DFT results

Q: What does r²SCAN give for Ti$_{6}$Sn$_{2}$O(111) surface in Fm$\bar{3}$m (4.8 Å thick)?
A: The average nearest-neighbor distance ⟨d$_{NN}$⟩ is 2.259 Å, the film thickness t from the outermost nuclear positions is 2.970 Å and the shortest interatomic distance d$_{min}$ is 2.056 Å.

Task: estimate the r²SCAN result for VW$_{4}$Si$_{3}$(100) surface in I4/mcm (9.6 Å thick).
Answer: average nearest-neighbor distance ⟨d$_{NN}$⟩ 2.486 Å, film thickness t from the outermost nuclear positions 8.756 Å and shortest interatomic distance d$_{min}$ 2.410 Å

Q: What does r²SCAN give for TaIrCo(10$\bar{1}$0) surface in P6$_{3}$/mmc (7.3 Å thick)?
A: The average nearest-neighbor distance ⟨d$_{NN}$⟩ is 2.384 Å, the film thickness t from the outermost nuclear positions is 5.850 Å and the shortest interatomic distance d$_{min}$ is 2.236 Å.

Task: estimate the r²SCAN result for Sr$_{2}$CuGe$_{2}$(001) surface in C2/m (9.9 Å thick).
Answer: average nearest-neighbor distance ⟨d$_{NN}$⟩ 2.709 Å, film thickness t from the outermost nuclear positions 8.336 Å and shortest interatomic distance d$_{min}$ 2.352 Å

Task: estimate the PBEsol result for MgMnZn$_{6}$(010) surface in Amm2 (4.1 Å thick).
Answer: average nearest-neighbor distance ⟨d$_{NN}$⟩ 2.481 Å, film thickness t from the outermost nuclear positions 3.442 Å and shortest interatomic distance d$_{min}$ 2.360 Å

Q: What does r²SCAN give for Zr$_{3}$Ga$_{5}$(100) surface in Cmcm (8.8 Å thick)?
A: The average nearest-neighbor distance ⟨d$_{NN}$⟩ is 2.676 Å, the film thickness t from the outermost nuclear positions is 8.371 Å and the shortest interatomic distance d$_{min}$ is 2.621 Å.

Task: estimate the r²SCAN result for the (100) surface of CaZnGa3 in I4mm (8.3 Å film).
Answer: average nearest-neighbor distance ⟨d$_{NN}$⟩ 2.678 Å, film thickness t from the outermost nuclear positions 6.664 Å and shortest interatomic distance d$_{min}$ 2.510 Å

Q: What does PBEsol give for TaRuCo$_{2}$(100) surface in I4/mmm (3.7 Å thick)?
A: The average nearest-neighbor distance ⟨d$_{NN}$⟩ is 2.389 Å, the film thickness t from the outermost nuclear positions is 2.042 Å and the shortest interatomic distance d$_{min}$ is 2.358 Å.

Q: What does r²SCAN give for LaRuIrP$_{2}$(100) surface in P4/nmm (4.2 Å thick)?
A: The average nearest-neighbor distance ⟨d$_{NN}$⟩ is 2.456 Å, the film thickness t from the outermost nuclear positions is 2.412 Å and the shortest interatomic distance d$_{min}$ is 2.276 Å.

Task: estimate the HSE06 result for Cs$_{4}$RhO$_{4}$(100) surface in I4/m (4.3 Å thick) (remark: not the ground state).
Answer: average nearest-neighbor distance ⟨d$_{NN}$⟩ 2.359 Å, film thickness t from the outermost nuclear positions 3.851 Å and shortest interatomic distance d$_{min}$ 1.891 Å

Q: What does r²SCAN give for CsInVCl$_{6}$(11$\bar{2}$0) surface in P312 (6.5 Å thick) (remark: not the ground state)?
A: The average nearest-neighbor distance ⟨d$_{NN}$⟩ is 2.505 Å, the film thickness t from the outermost nuclear positions is 6.597 Å and the shortest interatomic distance d$_{min}$ is 2.329 Å.

Q: What does PBEsol give for the (110) surface of Li2CdTl in F-43m (7.1 Å film)?
A: The average nearest-neighbor distance ⟨d$_{NN}$⟩ is 2.866 Å, the film thickness t from the outermost nuclear positions is 5.098 Å and the shortest interatomic distance d$_{min}$ is 2.843 Å.

Task: estimate the PBEsol result for Tb$_{2}$Mo$_{3}$Si$_{4}$(010) surface in P2$_{1}$/c (3.4 Å thick).
Answer: average nearest-neighbor distance ⟨d$_{NN}$⟩ 2.503 Å, film thickness t from the outermost nuclear positions 2.756 Å and shortest interatomic distance d$_{min}$ 2.370 Å

Task: estimate the r²SCAN result for the (10-10) surface of TaNiSi in P-62m (10.6 Å film).
Answer: average nearest-neighbor distance ⟨d$_{NN}$⟩ 2.398 Å, film thickness t from the outermost nuclear positions 9.420 Å and shortest interatomic distance d$_{min}$ 2.299 Å

Q: What does r²SCAN give for the (100) surface of YMnNiGe2 in I-4m2 (4.0 Å film)?
A: The average nearest-neighbor distance ⟨d$_{NN}$⟩ is 2.510 Å, the film thickness t from the outermost nuclear positions is 3.455 Å and the shortest interatomic distance d$_{min}$ is 2.332 Å.

Task: estimate the r²SCAN result for the (110) surface of Hf3P in I-4 (15.0 Å film).
Answer: average nearest-neighbor distance ⟨d$_{NN}$⟩ 2.677 Å, film thickness t from the outermost nuclear positions 13.31 Å and shortest interatomic distance d$_{min}$ 2.622 Å

Q: What does PBEsol give for Co$_{6}$Ga$_{5}$Ge(010) surface in Cmmm (6.0 Å thick)?
A: The average nearest-neighbor distance ⟨d$_{NN}$⟩ is 2.406 Å, the film thickness t from the outermost nuclear positions is 4.498 Å and the shortest interatomic distance d$_{min}$ is 2.338 Å.

Task: estimate the HSE06 result for wurtzite-derived Mg$_{2}$SbN$_{3}$(100) surface in Cmc2$_{1}$ (5.1 Å thick).
Answer: average nearest-neighbor distance ⟨d$_{NN}$⟩ 1.980 Å, film thickness t from the outermost nuclear positions 3.294 Å and shortest interatomic distance d$_{min}$ 1.944 Å

Task: estimate the r2SCAN+rVV10 result for a 2D sheet of CaTlI$_{3}$ in P2$_{1}$/m (3 ML).
Answer: average nearest-neighbor distance ⟨d$_{NN}$⟩ 3.156 Å, vertical height h between the lowest and highest atoms 18.36 Å and mean interlayer d-spacing 7.074 Å

Task: estimate the r²SCAN result for Ca$_{4}$PdAu$_{2}$Ag(11$\bar{2}$0) surface in R$\bar{3}$m (12.6 Å thick).
Answer: average nearest-neighbor distance ⟨d$_{NN}$⟩ 2.983 Å, film thickness t from the outermost nuclear positions 10.51 Å and shortest interatomic distance d$_{min}$ 2.866 Å

Task: estimate the r²SCAN result for Co$_{2}$Ni(100) surface in I4/mmm (6.1 Å thick).
Answer: average nearest-neighbor distance ⟨d$_{NN}$⟩ 2.363 Å, film thickness t from the outermost nuclear positions 4.768 Å and shortest interatomic distance d$_{min}$ 2.326 Å

Task: estimate the r²SCAN result for BaFeP(100) surface in P4/nmm (13.3 Å thick).
Answer: average nearest-neighbor distance ⟨d$_{NN}$⟩ 2.485 Å, film thickness t from the outermost nuclear positions 12.31 Å and shortest interatomic distance d$_{min}$ 2.139 Å

Task: estimate the r²SCAN result for the (110) surface of Rh2ZnGe in Fm-3m (10.6 Å film).
Answer: average nearest-neighbor distance ⟨d$_{NN}$⟩ 2.534 Å, film thickness t from the outermost nuclear positions 8.962 Å and shortest interatomic distance d$_{min}$ 2.463 Å

Task: estimate the HSE06 result for BiCoO$_{3}$(100) surface in Pnma (10.9 Å thick).
Answer: average nearest-neighbor distance ⟨d$_{NN}$⟩ 1.961 Å, film thickness t from the outermost nuclear positions 10.03 Å and shortest interatomic distance d$_{min}$ 1.790 Å